Within MS1, tetragonal Pd$_2$MgAl in P4/mmm (remark: doubtful: the cell and its end members may not have kept one structure) is found to have a mixing energy relative to PdAl and PdMg in the Pm$\bar{3}$m structure of -19.87 meV/atom.